DFT results

Q: What does transition-state theory on rev-vdW-DF2//r2SCAN+rVV10 give for the reaction [C6H13S]* + MoCl5 → Cl* + [C6H13S]MoCl4 at a full inhibitor layer of hexanethiol (bound by HexSH → C6H13S* + ½ H2; 6.1 per nm²) on bare W(110) (1.48 nm² cell, gas at 10 Pa) (remark: not checked against measurements; each molecule is taken to wait as the bound ion; from a constrained structure, not a true saddle; the adsorbed precursor is ionized, so this holds only at about one per cell; the top may be a constrained point on the way into the layer; with estimated vibrations)?
A: The log k (base 10, k in s⁻¹) for the surface reaction from the adsorbed state at 400 °C is -19.5.

Task: estimate the r2SCAN+rVV10 result for a slab model of the monoclinic HfO2 (001) surface (P21/c, free-standing, 6 cation layers) (2×1 cell, bare, doped with 2 Al for Hf and 1 O vacancy per 53 Å² cell, dopants in the second cation layer) (remark: not checked against measurements).
Answer: ΔE_sol vs. corundum and monoclinic HfO2 1.090 eV per Al and change in E_vac(dopant side) − E_vac(far side) due to doping -0.11 eV

Q: What does ωB97X-D3(BJ) give for the gas-phase reaction CH3CH2OH + SiCl(OSiH3)3 → HCl + Si(OSiH3)3(OCH2CH3) (second reactant: a molecular model of a chloride; surface modeled: silica)?
A: The molar activation entropy from infinitely separated reactants along the singlet reaction path at 1 bar and 298 K is -229.9 J/(mol K) and the zero-point vibrational energy contribution to the enthalpy of activation from separated reactants along the singlet path is 10.1 kJ/mol.

Task: estimate the rev-vdW-DF2 result for the reaction TiCpCl3* + H* → TiCpCl2* + HCl* on Al-terminated Al3Ti(110) (remark: this method missed its lab check; only an estimate, as no saddle converged).
Answer: transition-state energy relative to the separately adsorbed reactants 0.77 eV

Q: What does LAK + Boltzmann transport with a constant mean free path give for Zr3O in R-3c (r2SCAN structure) (remark: the same calculation in r2SCAN missed its lab check; so anisotropic that a polycrystal's value can lie far from the mean)?
A: The effective carrier density derived from the magnitude of the averaged Hall coefficient at 295 K is 0.920 ×10²² cm⁻³ and the Hall mobility μH at 295 K per nanometer of mean free path is 1.87 cm² V⁻¹ s⁻¹.

Q: What does r2SCAN+rVV10 give for the reaction Si-C + H2O → Si-OH + H-C of one molecule with one Si-C bond in hydrogen-free a-SiOC containing 9 at.% carbon (Si42C10O64 cell) (at one 1.89 Å bond picked as typical, with the attacked Si bonded to 2 O and 2 C, and the leaving C to 4 Si at angles of 84°, 103° and 112° to the bond, with the molecule beside it, before it reacts) (remark: the glass is a bond-switching model)?
A: The net atomic charge on the attacked Si (Bader) is 3.01 e, the Bader charge of the leaving carbon is -2.69 e, the net Bader charge on the reacting molecule's O is -1.30 e and the Bader charge of the transferred hydrogen is 0.64 e.

Task: estimate the LAK + Landauer transport result for the Σ13 (31-40)[0001] symmetric tilt grain boundary in hcp Os (remark: the same calculation in r2SCAN missed its lab check).
Answer: resistance–area product (RA) 1.19 fΩ m², mean electron reflection probability 56.7 % and Landauer–Büttiker conductance per unit area 0.4788 ×10¹⁵ S/m²

Task: estimate the r2SCAN+rVV10 result for perovskite SrTiO3 with 4 Ca for Sr in 8 formula units (one quasi-random cell, (001) film at -2% biaxial strain, space group P42mc) (remark: not checked against measurements; for one orientation of the dopants).
Answer: maximum atomic displacement of O relative to its ideal position 0.37 Å

Q: What does HSE06 on r2SCAN geometries give for 3C-SiC (F-43m) with Sn on 3.12% of the C sites (1.5×10²¹ cm⁻³) (periodic array of neutral dopants, at the undoped r2SCAN lattice, no spin-orbit coupling) (remark: not checked against measurements)?
A: The ratio of doped to pristine conduction band velocity where EF would lie with one electron per dopant, corrected for the array's zone folding is 1.01, the unfolded conduction band (CB) weight at the Fermi level for an electron density equal to the dopant density is 84 %, the Sn contribution to the conduction band at the energy reached by filling it with one electron per dopant is 4.5 % and the projected weight of the undoped conduction band on the atom to be replaced, at the level one electron per dopant would reach is 0.9 %.

Task: estimate the DFT-r2SCAN result for a V_O complex with 2 N replacing 2 neighboring O, near the a-HfO2/a-In2O3 interface (d_int = 2.4 Å (in a-In2O3, from interface #1)) (remark: one site in one model; a metastable level in HSE06; the glass itself may hold the carrier; includes a wider rearrangement of the stack; the same calculation in HSE06 missed its lab check).
Answer: (+1/0) charge transition level above the VBM of amorphous In2O3 0.80 eV

Q: What does LAK on r2SCAN geometries give for an O atom (bonded to 2 In and 2 Ga; 3.21 Å from the defect) at an O vacancy holding two H (charge +2; as one H on metal and a hydroxyl; the missing O was bonded to 2 In, 1 Ga and 1 Zn; nearest metals Ga at 2.0 Å, In at 2.2 Å, Zn at 2.5 Å, In at 2.5 Å and Zn at 3.2 Å) in amorphous InGaZnO4 (remark: such values missed their lab check; a learned potential made the glass)?
A: The C_Q(¹⁷O) is 3.63 MHz.

Q: What does ωB97M-V/SMD//B3LYP-D4 with 12 explicit outer waters give for the ligand-exchange equilibrium [Ru(H2O)6]³⁺ + C3H5O3⁻ ⇄ [Ru(C3H5O3)(H2O)4]²⁺ + 2 H2O in aqueous medium (ligand, in any protonation state: L-lactate) (remark: this method missed its lab check; the method's mean absolute error on like measurements is 1.8 log units; a structure keeps a stray imaginary mode)?
A: The decadic logarithm of the complexation constant at 25 °C is 6.3 and the standard Gibbs free energy change for the reaction at 25 °C is -35.9 kJ/mol.

Q: What does DFT-r2SCAN give for polar orthorhombic (Pca21) HfO2 with Pb on 3.12% of the cation sites and compensating vacancies on 1.56% of the O sites (stress-free, one quasi-random Hf31PbO63 cell, single domain, axis 1 the long one and 3 along the polarization as counted from fluorite) (remark: not checked against measurements)?
A: The C11 is 367 GPa, the C22 is 385 GPa, the C33 is 387 GPa, the C23 is 123 GPa, the C13 is 103 GPa and the C12 is 134 GPa.

Task: estimate the RPBE//rev-vdW-DF2 result for the reaction Ir(EtCp)(cod)* → Ir(cod)* + (EtCp)* on Si-terminated IrSi(011) (axes b < a < c) (cod: 1,5-cyclooctadiene) (remark: this method puts whole depositions too far uphill).
Answer: ΔE_rxn (species adsorbed separately) -1.92 eV

Q: What does DD-r2SCAN give for a nearest-neighbor F_i–C_O pair in quartz (SiO2) in #154 (lowest-energy configuration for each charge state) (remark: not checked against measurements)?
A: The minimum eigenvalue of the elastic dipole tensor P(q = +1), electron chemical potential at the VBM (positive for a defect that expands the host) is -0.4 eV, the intermediate principal value of the force dipole tensor (elastic dipole, positive for dilation of the crystal) in the +1 charge state, EF at the valence band top is 3.5 eV and the maximum eigenvalue of the elastic dipole tensor Pij for q = +1 and EF = E_VBM (positive = expansive) is 5.1 eV.

Q: What does DFT-HSE06 give for V_O defect in the interface region of a-SiO2 on a-InGaZnO4, interface model 2 (2.3 Å into the amorphous InGaZnO4 from interface 1, total charge +2, reaction: H in the O vacancy + H on a nearby anion → the vacancy + H2) (remark: one path at one site in one model; an end point may not be fully relaxed; may include a change elsewhere in the stack; the path dips below its start; the reactants have a lower arrangement; not checked against measurements)?
A: The energy of reaction (final minus initial state) is 1.13 eV.

Q: What does ωB97M-V//ωB97X-D3(BJ) give for the gas-phase dissociation SbHMe2⁺ → SbMe2 + H⁺ (remark: not checked against measurements)?
A: The D(0 K) is 8.02 eV.

Q: What does r2SCAN+rVV10 give for a slab model of the orthorhombic Pca21 ZrO2 (101) surface (free-standing, 8 cation layers) (polar c axis, coverage of 3 NH3 per 37 Å² on each face) (remark: not checked against measurements; it may have no barrier to the lower form; only metastable)?
A: The effective coordination number (ECN) in cation layer 1, counting from the positively polarised face is 6.4, the effective coordination number (ECN) in cation layer 2, counting from the positively polarised face is 5.9, the effective coordination number (ECN) in cation layer 3, counting from the positively polarised face is 6.4, the effective coordination number (ECN) in cation layer 4, counting from the positively polarised face is 6.2, the effective coordination number (ECN) in cation layer 5, counting from the positively polarised face is 6.4 and the effective coordination number (ECN) in cation layer 6, counting from the positively polarised face is 6.5.

Q: What does ωB97M-V//ωB97X-D3(BJ) give for the gas-phase dissociative electron attachment e⁻ + TiCp(NMe2) → TiCp⁻ + NMe2 (remark: not checked against measurements; a ground state's spin is unsure)?
A: The thermodynamic threshold (T = 0 K) is 3.13 eV.

Q: What does DFT-HSE06 give for t-phase Hf0.5Zr0.5O2 (P42/nmc) with 9.38% Cd (cation-site basis) and 4.69% compensating O vacancies (O-site basis) (0 GPa, Zr15Hf14Cd3O61 quasirandom supercell, single configuration) (remark: not checked against measurements; the tetragonal cell is distorted, and is tetragonal only on average)?
A: The short lattice constant of the pseudocubic cell is 5.104 Å, the intermediate pseudo-cubic cell parameter is 5.114 Å and the max(apc, bpc, cpc) is 5.134 Å.

Task: estimate the PBE0-D3(BJ)//ωB97X-D3(BJ) result for the gas-phase dissociation La(SH)2 → La(SH) + SH (remark: not checked against measurements).
Answer: bond dissociation energy at 0 K 3.79 eV

Q: What does transition-state theory on ωB97M-V//r2SCAN+rVV10 with a CCSD(T) cluster correction give for the reaction C2H4(g) → C2H4* (addition to dangling bonds; one C atom bonds to the bare site) at a bare C atom on otherwise H-terminated diamond (111) surface (co-adsorbed H on an adjacent C, slab supercell with 0.88 nm² surface area per side) (remark: r2SCAN+rVV10 missed its lab check on barriers; a barrierless path may exist)?
A: The base-10 logarithm of the per-site rate (s⁻¹, per free site) of barrier crossing from the gas at 1 Torr and 700 °C is 1.2, the base-10 logarithm of the per-site rate (s⁻¹, per free site) of barrier crossing from the gas at 1 Torr and 900 °C is 1.5 and the base-10 logarithm of the per-site rate (s⁻¹, per free site) of barrier crossing from the gas at 1 Torr and 1100 °C is 1.7.

Q: What does rev-vdW-DF2 give for detachment of the CCHCHCHCHCH ring from Ru(cyclo[CCHCHCHCHCH])* on Ru(10-15), with both the ring and Ru remaining adsorbed (remark: this method missed its lab check; no saddle, and the path may rise further)?
A: The energy of the highest point on the proposed path relative to the adsorbed reactant is 0.30 eV.

Q: What does DFT-r2SCAN give for an H atom (neighbours Ga at 1.61 Å (which has 3 O), Ga at 1.79 Å (4 O); nearest O at 2.48 and 2.49 Å) at an O vacancy holding one H (charge 0; as H on metal; the missing O was bonded to 2 Ga and 1 Zn; nearest metals In at 1.9 Å, Zn at 2.2 Å, Ga at 2.7 Å, In at 3.0 Å and Ga at 3.1 Å) in amorphous 1:1:2 indium-gallium-zinc oxide (remark: a learned potential made the glass; it may ionize in a larger cell; this form is never the stable one in HSE06)?
A: The s contribution to the local spin moment in the PAW sphere is 0.001 electrons.